Calculated properties

We ran r2SCAN on Ba5O10Ru2 [No. 194] and found that its enthalpy of formation is -2.3 eV atom⁻¹.
When C2CuMnO6 [No. 14] is calculated with r²SCAN+U, the enthalpy of formation is -1.6 eV atom⁻¹.
When Ba2FeN3Sr [No. 147] is calculated with r2SCAN, the enthalpy of formation is -0.8 eV atom⁻¹.
When MoNi2Si2 [No. 72] is calculated with r2SCAN, the enthalpy of formation is -0.4 eV atom⁻¹.
We ran r2SCAN on CaRuO3(O2) [C2/m] and found that its enthalpy of formation is -1.5 eV atom⁻¹.
We ran r2SCAN on Ca2IrO4 [Pbam] and found that its enthalpy of formation is -2.3 eV atom⁻¹.
We ran r²SCAN+rVV10 on C2CuF12Fe2GeO4 [No. 2] and found that its enthalpy of formation is -2.2 eV atom⁻¹.
We ran r²SCAN+rVV10 on AgBi2RbSn [No. 62] and found that its enthalpy of formation is -0.2 eV atom⁻¹.